Computed values

r2SCAN predicts that Co6B [Cmcm, #63] has a formation energy of -0.01 eV per atom.

r2SCAN predicts that CuZr2N3 [R3m, #160] has a formation energy of -1.25 eV per atom.

r2SCAN+U gives CuV2O6 [P-1, #2] a formation energy of -1.99 eV per atom.

r2SCAN predicts that NiPd5 [P-6m2] has a formation energy of 0.02 eV per atom.

r2SCAN+rVV10 predicts that ordered BiSb1.5P1.5 [R3m, #160] has a formation energy of 0.09 eV per atom.

r2SCAN+rVV10 predicts that CrSiTeO7 [P2_1/c, #14] has a formation energy of -1.93 eV per atom.

r2SCAN+rVV10 predicts that VBSeS3 [C2/m, #12] has a formation energy of -0.64 eV per atom.

r2SCAN+rVV10 predicts that CuRu2OI6 [Pc] has a formation energy of -0.26 eV per atom.